Se4 Te1 V1 (space group C2/m, #12) | rVV10 | theoretical band gap: 0.00 eV